Simulation summary

Ti12AgZn3 (P4/mmm), Cu substituting for Zn (site 2 of 2), 1 in 6
functional: r²SCAN
electronic density of states near the Fermi level (within about 0.4 eV): 1.261 states/eV per atom